{"compound": "Sc3BC3", "system": "(110) film, about 12 Å thick (on the ordered crystal's own axes), with Zr for the outermost Sc", "method": "HSEsol+SOC", "density of states within about 0.2 eV of the Fermi level [states/eV per atom]": 0.213}
{"compound": "Ti2NbMo3", "space_group": "Amm2", "system": "(010) surface, 6.5 Å film", "method": "HISS", "work function [eV]": 4.60}